Formula & Symmetry & System & Functional & Remark & Result \\
\hline
gaseous CF2ClBr & - & name: bromochlorodifluoromethane & PBE0-D3(BJ)//ωB97X-D3(BJ) & - & vertical ionization energy 11.15 eV; adiabatic ionisation energy 10.80 eV \\
α-cristobalite SiO$_2$(101) surface with 4.9 single silanol groups per nm² & - & band of the O-H stretch of OH bonded to Si (3 modes per cell) at the reacting site before the step O-H* + SiPh(OMe)3 → O-SiPh(OMe)2* + MeOH, 1.6 nm² supercell & r²SCAN+rVV10 & such values missed their lab check in r2SCAN+rVV10 & harmonic freq. (intensity-weighted avg.) 3772 1/cm; fundamental frequency in the Morse oscillator model 3582 1/cm; harmonic vibrational frequency upon H-to-D isotopic substitution 2747 1/cm \\
gas-phase dissociative electron attachment e⁻ + guan → (CH3)2NC(N)NCH(CH3)2 + iPr⁻ & - & parent molecule: the neutral radical of the N,N'-diisopropyl-2-dimethylamidoguanidinato ligand & PBE0-D3(BJ)//ωB97X-D3(BJ) & not checked against measurements & E$_{th}$ (thermochemical, 0 K) 3.35 eV \\
reaction N2H4* → 2 NH2* on Ru(0001) precovered with 1.3 (EtCp) per nm² & - & 1.59 nm² surface supercell & harmonic transition-state theory on r²SCAN+rVV10//rev-vdW-DF2 & the same calculation in rev-vdW-DF2 missed its lab check on clean surfaces' barriers; any barrier to entering the layer is left out & log10(reaction probability per collision from the gas) at 300 °C, site blocking by the layer ignored 0.0 \\
a-HfO$_2$ with a surface OH coverage of 6.7 per nm² & - & methoxo(methyl)bis(methylcyclopentadienyl)hafnium adsorbed on a full inhibitor layer of butylphosphonic acid (bound by BuPO3H2 + OH* → PC4H10O3* + H2O; 3.3 per nm²), less one molecule per cell,, 1.19 nm² surface unit cell & optB88-vdW//r²SCAN+rVV10 & not checked against measurements; one patch of a glass that a learned potential made & energy change on adsorption of the intact molecule (negative if bound) -1.40 eV \\
single Cu interstitial in amorphous SiOₓ, x = 1.5 & - & +1 charge state, average over supercells & PBEsol on r²SCAN geometries & not checked against measurements; the glass is a bond-switching model & overall barrier to travel 10 Å from the most stable position 0.83 eV \\
amorphous In-Ga-Zn oxide (In:Ga:Zn = 2:1:1) & - & O atom (bonded to 3 In and 1 Ga; 3.50 Å from the defect) at an O vacancy (charge +2; the missing O was bonded to 2 In and 2 Zn; nearest metals Zn at 2.2 Å, Zn at 2.4 Å, In at 2.5 Å, In at 2.7 Å and Ga at 2.9 Å) & HSE06 on r²SCAN geometries & such values missed their lab check; a learned potential made the glass; includes a lasting rearrangement of the glass & ¹⁷O quadrupolar coupling constant C_Q 2.44 MHz \\
ZnO in the layered hexagonal phase, with the layers constrained to be flat & - & on a wurtzite-phase (0001) template at -1% epitaxial strain & RPA@r²SCAN on r²SCAN+rVV10 geometries & not checked against measurements & energy relative to the wz film 342.1 meV per formula unit \\
stepped Si(001)-(2×1) with rebonded SB steps, H-terminated except at the reaction site & - & reaction SiH3Cl(g) → SiH3* + Cl* (dissociative adsorption) at the two atoms of the upper terrace's last dimer (bare Si and bare Si), surface cell area 4.73 nm² & HSE06-D3(BJ)//r²SCAN+rVV10 with a CCSD(T) cluster correction & not checked against measurements & E$_{ads}$ of the unreacted molecule (negative = bound) -0.26 eV; E(product) − E(separated reactants) -2.25 eV \\
InGaZnO$_4$ in the amorphous phase & - & O atom (bonded to 1 Ga and 2 Zn; 3.01 Å from the defect) at an O vacancy holding one H (charge -1; as H on metal; the missing O was bonded to 1 Ga and 2 Zn; nearest metals Ga at 1.8 Å, Zn at 2.1 Å, In at 2.5 Å, Zn at 3.0 Å and Zn at 3.4 Å) & r2SCAN & such values missed their lab check; a learned potential made the glass; metals trap two of the electrons, and in HSE06 such forms are almost never as stable as charge +1; includes a lasting rearrangement of the glass; the sign means little, as η is near 1 & ¹⁷O quadrupolar coupling constant C_Q 3.53 MHz; quadrupolar asymmetry 0.98 \\
non-crystalline In–Ga–Zn oxide with [In]:[Ga]:[Zn] = 1:3:6 & - & hydroxyl's O at interstitial H (charge +1) & LAK with a full core hole on r²SCAN geometries & such values missed their lab check; a learned potential made the glass; some sites aren't minima in HSE06; some sites include a lasting rearrangement of the glass & centroid of the O K-edge X-ray absorption spectrum from 528 to 548 eV, broadened by 1 eV, aligned to the experimental peak of ZnO and averaged over the 3 O sites coordinated by 1 In and 2 Zn 539.44 eV; center of gravity of the O K-edge absorption from 528 to 548 eV (mean of the 3 sites coordinated to 3 Zn, 1 eV broadening, energy scale calibrated to the measured ZnO peak) 539.45 eV; shift in the O K-edge absorption threshold from that of the same atom with no defect, average of 15 sites 1.83 eV; O K-edge absorption onset shift relative to the same atom without the defect, minimum over 15 sites 0.60 eV; change in onset energy of an atom's O K-edge absorption on introducing the defect, highest of 15 sites 2.30 eV; 1σ(ΔE$_{onset}$) for O K-edge absorption over 15 sites 0.50 eV \\
transition state in the aqueous oxidation of the Si-B bond of SiH2(OH)-BH3⁻ (a cluster model of boron-doped silicon) by HO2⁻ & - & 3 further explicit waters, etchant at 1 mol/L, one-step oxidation; at this point: Si-O forms, B-O forms, Si-B breaks, O-O breaks and H transfer & ωB97M-V/SMD//B3LYP-D4 & continuum solvation is poor at so high a charge & Si-B Wiberg bond order (bond to the leaving group) 0.83; IAO atomic charge at the Si centre 1.01 e; IAO charge q(B) of the leaving atom -0.75 e; Si-O WBO (bond being formed) 0.45 \\
SiHMe3 adsorbed on bare bixbyite In2O3(111) & - & coverage 0.56 per nm², reacted: split into SiC3H9 (on O) and H (on O), 1 Si-H bond opened & rev-vdW-DF2//r²SCAN+rVV10 & not checked against measurements; electrons probably enter the slab's conduction band, so it's sensitive to the cell and method; other products may be lower & reactive adsorption energy from the gas (negative if exothermic) -3.41 eV \\
MgSiO$_3$ glass & - & reaction Si-O + HF → Si-F + H-O of one molecule with one Si-O bond, at a representative 1.7 Å Si–O bond, with the attacked Si coordinated by 4 O, and the leaving O by 2 Si and 1 Mg at 110° and 111° to that bond & transition-state theory on r²SCAN+rVV10 & not checked against measurements; a learned potential made the glass; other bonds change too; may be several orders of magnitude too high; the search is unsure in glasses with a metal; rough, as the saddle's unstable mode wasn't resolved; no tunnelling or back reaction & lg k at 25 °C (rate constant k in s⁻¹, reactant molecule already beside the bond) 10.0; base-10 logarithm of the per-bond reaction rate in s⁻¹ under equilibrium with the gas phase (p = 1 bar, T = 25 °C) -18.9 \\
free-standing ZrO$_2$ slab (parent phase: monoclinic P21/c, orientation: (010), cation layers: 6) & - & lateral cell dimensions optimized, as-cut areas used, no adsorbates & HSE06 on r²SCAN+rVV10 geometries & this method missed its lab check; the k-mesh can miss a band edge & ionisation potential from the bulk valence band maximum averaged over the two faces 8.80 eV \\
PdSb2 & Pa-3 & r2SCAN structure & PBEsol + Boltzmann transport with a constant relaxation time & the same calculation in r2SCAN missed its lab check on Hall coefficients for a constant mean free path & ordinary Hall coefficient for ω$_{cτ}$ ≪ 1 at 295 K (R$_H$ < 0 for electrons) 0.266 ×10⁻¹⁰ m³/C \\
clean NiAl(110) slab & - & F atom (bonded to C; one of 6 alike) of intact adsorbed hexafluoroacetylacetone (enol), coverage 1.08 × 10¹⁴ cm⁻² & PBEsol ΔSCF on r²SCAN+rVV10 geometries & its lab check passed, but had no case like this & E$_B$(F 1s) (E$_F$ = 0, calibrated to one experimental line) 687.50 eV \\
alpha-Al$_2$O$_3$ & R$\bar{3}$c & Ce$_{\mathrm{Al}}$, q = +1, without phonon-carrier scattering, orientational average & PBEsol (partly with r²SCAN force constants) + T-matrix and Boltzmann transport & the same calculation in r2SCAN missed its lab check on dopants that give free carriers; the defect's scattering is probably a little low; may not be converged in the phonon mesh & lattice thermal conductivity (LTC) with 1 × 10^17 defects/cm^3 at T = 300 K 36.4 W/m·K; lattice thermal conductivity κ$_L$ (300 K, 1e18 defects/cm³) 36.0 W/m·K; k$_L$ (300 K, defect conc. 1e19 cm⁻³) 33.6 W/m·K; lattice thermal conductivity κ$_L$ (300 K, 1e20 defects/cm³) 24.1 W/m·K; lattice thermal conductivity at 300 K for a defect concentration of 1 × 10²¹ cm⁻³ 10.1 W/m·K \\
dissociative electron capture by SnH$_3$(NH$_2$) in the gas phase giving SnH$_3$ + NH$_2$⁻ & - & - & CCSD(T)//ωB97X-D3(BJ) & not checked against measurements & E$_{th}$ (thermochemical, 0 K) 2.43 eV \\
cubic Rh & Fm$\bar{3}$m & substitutional Y on the Rh site at the 1/2⟨110⟩ 60° dislocation, 1/2⟨110⟩(111) slip system, dislocation line along ⟨110⟩, one defect every 8.0 Å along the dislocation & r²SCAN on PBEsol geometries & this method missed its lab check in other metals & segregation energy to the dislocation, sign chosen so that positive means attraction 1.22 eV \\
wurtzite AlN alloyed with Ca and Hf at 12.5% and 12.5% of the cation sites, respectively & - & fully relaxed, single Al$_{36}$Ca$_6$Hf$_6$N$_{48}$ SQS & r²SCAN+rVV10 & - & effective CN of Al 3.9; average bond length l$_{av}$ of Al 1.905 Å; effective CN of Hf 4.0; average bond length l$_{av}$ of Hf 2.050 Å; effective CN of Ca 4.0; average bond length l$_{av}$ of Ca 2.263 Å \\
AlMe2(OiPr) adsorbed on bare Ta(110) & - & not dissociated, surface concentration 0.81E14 cm-2 & vdW-DF2 & at best metastable, as a reacted form is lower in r2SCAN+rVV10 & shortest O(adsorbate)-Ta(surface) bond length 2.11 Å \\
Al on Ni's site in amorphous Ni50Zr50 & - & mean over sites & r2SCAN & a learned potential made the glass & Q$_B$(Al) -0.56 e; QTAIM atomic volume of Al 18.6 Å^3; magnetic moment of Al 0.0 μ_B; distance from Al to its nearest neighbor 2.54 Å \\
aqueous cleavage of the Si-O bond of Si(OH)3-OAl(OH)3⁻ (a cluster model of a silicate of Al) by H3PO4 & - & 3 additional explicit water molecules, 1 M etchant, associative mechanism & ωB97M-V/SMD//B3LYP-D4 & this method missed its lab check; includes the metal's uptake of water; the metal may hold too few waters; forms with a further bridge, which can be much lower, were left out & ΔG$_{PC}$ relative to isolated reactants (T = 25 °C) -5.0 kJ/mol \\